First-principles data

We ran LAK on r2SCAN geometries on an O atom (bonded to 1 In and 2 Ga; 3.82 Å from the defect) at an O vacancy holding two H (charge 0; as two H on metals; the missing O was bonded to 1 Ga and 2 Zn; nearest metals Zn at 1.7 Å, Ga at 2.2 Å, Zn at 2.6 Å, Zn at 3.3 Å and Ga at 3.7 Å) in underdense amorphous InGaZnO4 of density 5.53 g/cm³ (remark: such values missed their lab check; a learned potential made the glass; includes a lasting rearrangement of the glass) and found that its C_Q (e²qQ/h) of ¹⁷O is 4.64 MHz.